Calculated properties

MnTeS (space group P2/m)
functional: r2SCAN+rVV10
site moments (Te): -0.20 μB
site moments (S): -0.12 μB

monoclinic RbSrCrO4 (space group #11)
functional: HSE
computed least direct gap: 2.31 eV

NaYF4 (space group P4/mmm)
functional: r²SCAN
mean Bader basin volume (Na): 8.0 Å³
mean Bader basin volume (Y): 11.9 Å³
mean Bader basin volume (F): 14.5 Å³

monoclinic Ba2Pt6SnAs (space group #12)
functional: r²SCAN
plasma frequency: 3.18 eV
rms Fermi velocity: 5.36 ×10⁵ m/s
resistivity times mean free path: 27.7 ×10⁻¹⁶ Ω m²
lowest plasma frequency: 2.42 eV
highest plasma frequency: 3.57 eV
resistivity times mean free path along best axis: 22.2 ×10⁻¹⁶ Ω m²